Simulation summary

Task: estimate the DFT-r2SCAN result for CsCl-type LuIr.
Answer: net magnetization 0.00 μ_B/atom

Task: estimate the r²SCAN+U result for K2CoO2 (space group Ibam, no. 72).
Answer: net magnetization 0.00 μ_B/atom

Q: What does DFT-r2SCAN give for Pd6P (space group P4/mmm, no. 123)?
A: The net magnetization is 0.00 μ_B/atom.

Task: estimate the vdW-DF3-opt2 result for La2BiBr2 (space group R-3m, no. 166).
Answer: net magnetization 0.00 μ_B/atom

Q: What does DFT-r2SCAN give for RbAcMo2O8 (space group I-4, no. 82)?
A: The net magnetization is 0.00 μ_B/atom.

Task: estimate the DFT-PBE result for inverse perovskite La3InO.
Answer: net magnetization 0.00 μ_B/atom

Q: What does r²SCAN+rVV10 give for BiRhF8 (space group P-1, no. 2)?
A: The net magnetization is 0.00 μ_B/atom.

Task: estimate the r²SCAN+D4 result for NbO2Br (space group P4mm).
Answer: net magnetization 0.00 μ_B/atom

Task: estimate the DFT-r2SCAN result for MoGa4 (space group Im-3m, no. 229).
Answer: net magnetization 0.00 μ_B/atom

Q: What does DFT-r2SCAN give for NaYO2 (space group R-3m)?
A: The net magnetization is 0.00 μ_B/atom.

Q: What does DFT-r2SCAN give for NdCoAl2 (space group Cmcm) (remark: 4f moments left out)?
A: The net magnetization is 0.00 μ_B/atom.

Task: estimate the DFT-r2SCAN result for ZrPtZn2 (space group Fm-3m, no. 225).
Answer: net magnetization 0.00 μ_B/atom

Q: What does r²SCAN+rVV10 give for SrCaSeCl2 (space group P3m1, no. 156)?
A: The net magnetization is 0.00 μ_B/atom.

Q: What does r²SCAN+rVV10 give for Cs2ThCl6 (space group Fm-3m, no. 225)?
A: The net magnetization is 0.00 μ_B/atom.

Task: estimate the DFT-PBE result for Th2Al (space group I4/mcm, no. 140).
Answer: net magnetization 0.00 μ_B/atom

Task: estimate the DFT-r2SCAN result for Rb2Cu7Te2S4 (space group Cmm2, no. 35).
Answer: net magnetization 0.00 μ_B/atom

Task: estimate the DFT-r2SCAN result for NdMnPO (space group P4/nmm) (remark: 4f moments left out).
Answer: net magnetization 0.00 μ_B/atom

Task: estimate the DFT-r2SCAN result for reedmergnerite (NaSi3BO8).
Answer: net magnetization 0.00 μ_B/atom

Q: What does DFT-r2SCAN give for CsAu4Sn2 (space group Fmm2)?
A: The net magnetization is 0.00 μ_B/atom.

Task: estimate the DFT-r2SCAN result for La3Au4Ge4 (space group P-4m2).
Answer: net magnetization 0.00 μ_B/atom

Task: estimate the r²SCAN+rVV10 result for Pb3Sn (space group Pm-3m, no. 221).
Answer: net magnetization 0.00 μ_B/atom

Q: What does r²SCAN+rVV10 give for Ca26MgO27 (space group Fm-3m, no. 225)?
A: The net magnetization is 0.00 μ_B/atom.

Task: estimate the r²SCAN+rVV10 result for CsCeTe4 (space group P4/nbm).
Answer: net magnetization 0.00 μ_B/atom

Task: estimate the DFT-r2SCAN result for ThHfAs (space group I4/mmm, no. 139).
Answer: net magnetization 0.00 μ_B/atom